formula  symmetry  system  method  remark  result
Si₂H₆ on Si-terminated CoSi₂(111) with 1.3 iPr-amd nm⁻² preadsorbed  -  1.49 nm² cell, iPr-amd: N,N'-diisopropylacetamidinate  RPBE//rev-vdW-DF2  the same calculation in rev-vdW-DF2 missed its lab check on clean surfaces  energy of adsorption (negative = exothermic) 0.17 eV
Cu  Fm-3m  randomly placed Nb atoms on Cu sites, 5.8 per 100 lattice sites  PBEsol  -  typical Nb–Nb NN distance 3.24 Å; typical interatomic distance from niobium to the closest copper atom 2.58 Å; typical Cu–Cu NN distance 2.49 Å
fluorinated rutile SnO2(110), with 4.7 terminal F and 4.7 bridging F per nm²  -  recoil ejection of O from the surface, T = 0 K, cell area A = 1.29 nm², outward recoil ⊥ surface, O bound to 3 substrate Sn atoms, height −2.02 Å relative to the topmost atom  RPBE on r²SCAN geometries  not checked against measurements  energy to remove a neutral O atom to infinity without relaxation 6.19 eV
NO adsorbed on α-cristobalite SiO₂(101) with 4.9 Si-CH₃ per nm²  -  undissociated, 0.61 molecules/nm²  rev-vdW-DF2//r²SCAN+rVV10  not checked against measurements; at best metastable, as a reacted form is lower in r2SCAN+rVV10  adsorption energy, defined as E(adsorbate/surface) − E(surface) − E(free adsorbate) -0.14 eV
the gas-phase ligand exchange AlH(CH3)2 + SnCl4 → AlH(CH3)Cl + Sn(CH3)Cl3  -  -  ωB97X-D3(BJ)  -  Al–C bond distance (reacting bond, first reactant) 1.95 Å; Al-C Mayer BO (reacting bond, reactant 1) 1.06; Hirshfeld charge of Al in the first reactant 0.55 e; reacting Sn-Cl bond distance in reactant 2 2.28 Å; Mayer bond order of the reacting Sn-Cl bond in the second reactant 1.04; Hirshfeld charge on Sn in the second reactant 0.56 e
one-third dissociated H₂S monolayer on zinc-blende ZnS(110) (one molecule per surface Zn, fragments SH and H)  -  gain peak (mostly the S-H stretch of hydrogen-bonded SH2 bonded to Zn; the lower in wavenumber of 2 such) in the infrared difference spectrum (after less before, reacting groups only, field normal to the surface, 20 cm-1 line width) of the step S-H* + MoO2Cl2 → S-MoO2Cl* + HCl, in-plane cell area of 1.2 nm²  r²SCAN+rVV10  not checked against measurements; the product may have lower forms  ΔI_IR gained per cell (equal-height single line) 21 km/mol
interstitial H near the nitrided SiO₂/4H-SiC(112̄0) interface  -  2.1 Å inside a-SiO₂ from interface 1, coordinated by 1 N (q = +1) or 1 Si (q = -1)  r2SCAN  one site in one model; one charge is only metastable; its rebonding leaves an atom further out short of a bond; its depth differs with its charge; the same calculation in HSE06 missed its lab check  trap energy E_T − E_V for the +1/0 transition, with E_V of 4H-SiC 3.02 eV
non-crystalline In–Ga–Zn oxide with [In]:[Ga]:[Zn] = 3:1:2  -  O atom (bonded to 1 In, 2 Ga and 1 Zn; 2.39 Å from the defect) at an O vacancy with one H 2.8 Å away (charge -1; as H on metal; the missing O was bonded to 2 In, 1 Ga and 1 Zn; the metals nearest to the vacant site are In at 1.5 Å, In at 2.1 Å, Zn at 2.2 Å, Ga at 2.2 Å and Ga at 3.4 Å)  HSE06 on r²SCAN geometries  such values missed their lab check; a learned potential made the glass; metals trap two of the electrons, and in HSE06 such forms are almost never as stable as charge +1; the sign means little, as η is near 1  ¹⁷O QCC (C_Q) 2.62 MHz